Calculated properties

Ca1 Ge2 N2 Sr2 (P2₁/m); DFT (r2SCAN); interband ε2 (3 eV) 6.1; interband ε2 (5 eV) 5.7